Formula; Case; Theory; Remark; Result
Si2Cl6 adsorbed on Si-terminated CoSi2(111) precovered with 5.4 CH2CHCH2 per nm²; 1.12 nm² cell; rev-vdW-DF2; "this method missed its lab check on clean surfaces; the surface itself rearranges"; "E_ads (negative if bound) -0.59 eV; coverage-induced change in adsorption energy from the clean surface (positive if weaker) -0.10 eV"
atomic F adsorbed on Ru/Si-terminated CsCl-type RuSi(110) precovered with 10.3 F per nm²; lateral cell area: 0.97 nm²; r2SCAN+rVV10//rev-vdW-DF2; "the same calculation in rev-vdW-DF2 missed its lab check on clean surfaces; the surface itself rearranges; the layer rearranges into a lower form than its reference; an adsorbed state may be short-lived; the search may have missed a lower arrangement of the layer; may include a further rebuilding of the surface; the layer is metastable"; "E_ads (negative if bound) -4.09 eV; coverage-induced change in adsorption energy from the clean surface (positive if weaker) 0.42 eV"
GaEt3 adsorbed on bare MgO(100); coverage 0.71 per nm², intact; ωB97M-V//r2SCAN+rVV10; not checked against measurements; adsorption energy E_ads (negative = exothermic) -1.48 eV
dicobalt hexacarbonyl tert-butylacetylene adsorbed on bare RuAl(110); coverage 1.00 per nm², intact; vdW-DF2; "the same calculation in r2SCAN+rVV10 missed its lab check; partly dissociated, with a bond stretched by over 18%; at best metastable, as a reacted form is lower in r2SCAN+rVV10"; adsorption energy E_ads (negative = exothermic) -2.40 eV
adsorbed C2H2 on a bare monoclinic ZrO2 (-111) surface; coverage 0.75 × 10¹⁴ cm⁻², molecular state; ωB97M-V//r2SCAN+rVV10; -; adsorption energy E_ads (negative = exothermic) -1.06 eV
Ta(NMe2)5 adsorbed on bare In0.5Ga0.5As(110); coverage 0.51 × 10¹⁴ cm⁻², molecular state; RPBE-D3//r2SCAN+rVV10; "the same calculation in r2SCAN+rVV10 missed its lab check; the alloy is an ordered stand-in"; adsorption energy E_ads (negative = exothermic) -0.88 eV
CH3OH adsorbed on Mo(321) precovered with 2.4 (Cp) per nm²; 1.67 nm² cell; r2SCAN+rVV10//rev-vdW-DF2; "the same calculation in rev-vdW-DF2 missed its lab check on clean surfaces; the layer has a lower arrangement that the search missed"; E_ads (negative if bound) -0.75 eV
H2* on CO-precovered Ru(0001), 5.9 CO nm⁻²; lateral cell area: 1.02 nm²; r2SCAN+rVV10//rev-vdW-DF2; the same calculation in rev-vdW-DF2 missed its lab check on clean surfaces; E_ads (negative if bound) -0.62 eV